Calculated properties

formula & system & functional & remark & result \\
\hline
crystalline CuW on amorphous HfSiO4 with 7 O/nm² between them & - & r2SCAN meta-GGA & a learned potential made the glass & vacuum WF of the gate electrode with the dielectric removed 5.407 eV; rigid work of separation 1.215 J/m^2 \\
Ag(111) [Fm$\bar{3}$m]/LaPt$_{2}$(111) [Fd$\bar{3}$m] junction & - & r²SCAN+rVV10 & - & work of separation per unit area 2.50 J/m^2; smallest cross-interface atomic separation 2.78 Å; Φ(Ag) − Φ(LaPt$_{2}$) 0.80 eV \\
largely disordered Tc$_{3}$Zr/a-Al$_{2}$O$_{3}$ interface, interfacial oxygen 7 nm⁻² & - & r²SCAN with HSE06 band edges & a learned potential made the glass; doubtful & Schottky barrier to the valence band 3.642 eV \\
Cu$_{2}$O(110) [Pn$\bar{3}$m]/SiC(110) [F$\bar{4}$3m] junction & - & r²SCAN+rVV10 & - & work of separation per unit area 2.68 J/m^2; smallest cross-interface atomic separation 1.70 Å; interfacial dipole energy -0.78 eV \\
CdZnTe$_{2}$(100) [P$\bar{4}$m2] [zincblende (110)]/GaN(110) [F$\bar{4}$3m] junction & - & r²SCAN+rVV10 & - & work of separation per unit area 0.99 J/m^2; smallest cross-interface atomic separation 2.02 Å; interfacial dipole energy 0.06 eV \\
MgSiAs$_{2}$(110) [I$\bar{4}$2d]/AgAlSe$_{2}$(110) [I$\bar{4}$2d] heterojunction, coincidence cell 2 & - & r²SCAN+rVV10 with HSE06 band edges & this method missed its lab check & hole barrier from MgSiAs$_{2}$ into AgAlSe$_{2}$ 0.65 eV; electron barrier from AgAlSe$_{2}$ into MgSiAs$_{2}$ 0.09 eV \\
H as an interstitial at the interface of TiSi(001) on Si(111) & 1.95×10¹⁴ per cm² & HSE06 hybrid DFT & an idealized interface; the same calculation in r2SCAN failed its lab check & n-type Schottky barrier Φ$_{Bn}$ 0.32 eV; Schottky barrier height for holes 0.83 eV \\
film of TaB$_{2}$ on 4H-SiC(0001) & - & r2SCAN meta-GGA & - & interfacial energy 1.41 J/m^2 \\
P63/mmc MoTe2(0001) on R-3m NaTmS2(0001) & - & r²SCAN+rVV10 & - & work of separation per unit area 0.28 J/m^2; smallest cross-interface atomic separation 3.11 Å; interfacial dipole energy 0.88 eV \\
film of PtSn on GaAs(001) & - & r²SCAN with HSE06 band edges & this method failed its lab check & Schottky barrier to the conduction band 0.76 eV; Schottky barrier to the valence band 0.47 eV \\
R-3m Sb(01-15) on C2/c PrNbO4(22-1) & - & r²SCAN+rVV10 & this method failed a lab check: work of separation & work of separation per unit area 0.38 J/m^2 \\
LiGa(111) [Fd$\bar{3}$m]/RbLuO$_{2}$(10$\bar{1}$4) [R$\bar{3}$m] junction & - & r²SCAN+rVV10 & this method failed a lab check: work of separation & work of separation per unit area 0.88 J/m^2 \\
Ti$_{2}$AlC(0001) [P6$_{3}$/mmc]/Nb$_{3}$S$_{4}$(10$\bar{1}$0) [P6$_{3}$/m] junction & - & r²SCAN+rVV10 & - & work of separation per unit area 3.17 J/m^2; smallest cross-interface atomic separation 2.28 Å; Φ(Ti$_{2}$AlC) − Φ(Nb$_{3}$S$_{4}$) -0.27 eV \\
film of V$_{3}$Si on Cd$_{2}$SeTe(110) & - & r2SCAN meta-GGA & - & interfacial energy 0.96 J/m^2 \\
film of CoGa$_{3}$ on AlSb(001) & - & r2SCAN meta-GGA & - & interfacial energy 0.83 J/m^2 \\
P213 RhSi(110) on P63/mcm Sc5Si3(10-10) & - & r²SCAN+rVV10 & - & work of separation per unit area 3.28 J/m^2; smallest cross-interface atomic separation 2.44 Å; Φ(RhSi) − Φ(Sc$_{5}$Si$_{3}$) 1.96 eV \\